DFT results

HSE12s gives Ge substituting for Al (4-fold site) in Y2Cu4GaAl3 (C222) (1 in 9) a DOS near E$_F$ (about ±0.4 eV) of 0.400 states/eV per atom.
rMS-RPBEl gives neutral cobalt on the hafnium site in HfRh$_2$Co (No. 123) (32-atom cell, from the pure elements) (remark: doubtful: it includes the strain energy of another functional's geometry) an E$_f$ of 3.27 eV.